NaBeSb in P63/mmc by r²SCAN (remark: another defect is cheaper) → minimum site-exchange energy of two unlike atoms 2.70 eV
NaYSe2 in R-3m by r2SCAN+rVV10 → volume 25.2 Å^3/atom
GaTi2W in Fm-3m, #225 by r²SCAN → magnetic moment 0.00 μB per atom
Ga3InO6 in P-1, #2 by HSE06 (remark: without LO-TO splitting) → ω_max(Γ) 748 cm^-1
C6F4O2 in P2_1/c, #14, (100) face by r2SCAN+rVV10 → ionization potential (IP) 7.46 eV
Ru2Sc7Te2 in Imm2, #44 by r²SCAN → minimum site-exchange energy of two unlike atoms 1.85 eV
Nb2SSe2 in P2_1/m, #11 by r²SCAN → ρ 6.28 g/cm^3, E_hull (compound itself excluded from the hull) 38 meV atom⁻¹, cohesive energy (E_coh) 5.28 eV atom⁻¹, DOS at the Fermi level 0.37 per eV per atom
Ge2InY2 in P4/mbm, #127 by r²SCAN → magnetic moment 0.00 μB per atom
double perovskite O6Sr2WZn in P2_1/c, #14 by G0W0 with spin-orbit coupling → calculated E_g 4.95 eV
NaRh2O4 in Pnma, neutral O vacancy, O-rich by r²SCAN → defect formation enthalpy ΔH_f 2.83 eV
HgTe4Zn3 in Pmn2_1, #31 by HSE06 with spin-orbit coupling → calculated E_g 1.35 eV
ScPd2Au in Pmmn by r2SCAN+rVV10 → ρ 11.61 g/cm^3, E_hull (compound itself excluded from the hull) 59 meV atom⁻¹, cohesive energy (E_coh) 5.04 eV atom⁻¹, DOS at the Fermi level 0.38 per eV per atom
CdZnS2 in P-4m2, P on S's site by r2SCAN, against HSE06's band edges → acceptor ionization energy 1.08 eV, deepest defect level measured from the nearest band edge 1.08 eV
AsCa4Cl5 in C2/m, #12 by r²SCAN → magnetic moment 0.00 μB per atom
Co3Ru in Fm-3m, #225 by r2SCAN with the RPA's correction → average vacancy-set energy with RPA correction 1.05 eV
BiSTe in P2_1/c, #14 by r2SCAN+rVV10 → volume 30.0 Å^3/atom